First-principles data

| compound | space group | system | method | remark | result |
|---|---|---|---|---|---|
| Al3Zr | I4/mmm | Cl on Al's site, the 4d Al site, D023 structure | r2SCAN + defect scattering theory | not checked against measurements | orientationally averaged specific residual resistivity (dilute limit) 39.3 μΩ cm per at.%; dilute-limit defect resistivity per at.% for current along a 24.2 μΩ cm per at.%; dilute-limit defect resistivity per at.% for current along c 69.4 μΩ cm per at.% |
| tetragonal TaAl3 | I4/mmm, no. 139 | D022 structure, in shear on (010) along [100], other stresses relaxed | DFT (PBEsol) | the same calculation in r2SCAN missed its lab check | ideal shear strength (ISS) taken as the first peak in true stress 23.4 GPa |